Simulation summary

crystal & symmetry & functional & B_0 [GPa] \\
\hline
rhombohedral Cl2 H1 K1 & R-3m & DFT-LDA & 16 \\
tetragonal Bi1 Y1 Zr1 & P4/nmm & GGA-PBEsol & 82 \\
cubic Mo2 Ta1 & Fd-3m & SOGGA & 256 \\
orthorhombic C1 Ir1 N1 Pt1 Sr2 & F222 & GGA-PBEsol & 107 \\
trigonal As1 O6 Pb1 Pt1 & P312 & HSE06 hybrid DFT & 134 \\
tetragonal Pd2 Ta1 V1 & P4mm & GGA-PBEsol & 216 \\
Ba3AlO5 & I4/mcm & GGA-PBEsol & 78 \\
rhombohedral As2 Ga4 In1 Sb3 & R3m & PET-OMat-S (machine-learned potential) & 47 \\